Simulation summary

monoclinic TeS7 [P2_1/c] was studied in r2SCAN+rVV10, where its enthalpy of formation equals 0.03 eV per atom. tetragonal Ba3V2O7 [I4/mmm] (bands: pbesol, kelvin: 600) was studied in PBEsol+DMFT on the frontier bands at 600 K, where its instantaneous local moment √⟨m_z²⟩ from DMFT for the frontier bands equals 1.01 μB. rhombohedral Cs2Rb2HgS2 [R-3m] was studied in r2SCAN+rVV10, where its volume per atom equals 36.8 Å³ per atom. TaCoB2 [Pnma] was studied in the learned potential PET-OMATPES, at its own relaxed structure and not DFT's, where its MLIP-relaxed volume equals 9.44 Å³ per atom, its formation energy ΔEf with structures relaxed and evaluated by a machine-learned interatomic potential equals -0.639 eV per atom and its ML-potential decomposition energy (negative if stable, all structures relaxed with the same potential) equals -16 meV/atom. Within r2SCAN+U, hexagonal BaCo2RuO5 [P6_3mc] is found to have an enthalpy of formation of -1.68 eV per atom. Within r²SCAN, MgZn2CoTe4 [I-42m] is found to have a G-modulus of 20 GPa and an E of 53 GPa. Within r²SCAN, orthorhombic Ag2HfTiO5 [Cmm2] is found to have an enthalpy of formation of -2.35 eV per atom. Ca2TiF6 [P-31m] was studied in r2SCAN+U, where its enthalpy of formation equals -3.82 eV per atom. Within r²SCAN, orthorhombic K2CrMnH7 [Pca2_1] is found to have a bulk modulus B0 of 21 GPa. orthorhombic Ta7BiP [Pmmn] was studied in r2SCAN+rVV10, where its enthalpy of formation equals -0.19 eV per atom. Within r²SCAN, cubic V2SiS4 [Fd-3m] is found to have a magnetization M of 0.00 μ_B/atom. Within r²SCAN, hexagonal Ta2Mn3Fe [P6_3/mmc] is found to have a density ρ of 11.87 g/cm^3, a cohesive energy of 5.13 eV per atom and a DOS at the Fermi level of 0.723 per eV per atom. Within r2SCAN+rVV10, a (101)-oriented tetragonal Au4BeCd3 surface [I4/mmm] (remark: perhaps lowered by a distortion) is found to have a surface energy σ of 0.77 J/m2. orthorhombic ThZr5Ni2 [Amm2] was studied in GGA-PBEsol, where its calculated E_gap equals 0.00 eV. Within r²SCAN, orthorhombic WFe2B4 [Immm] is found to have a μ_0M (r2SCAN) of 0.00 T. Within r²SCAN, monoclinic Ti2CrSn4 [C2/m] is found to have a volume per atom of 22.6 Å³ per atom.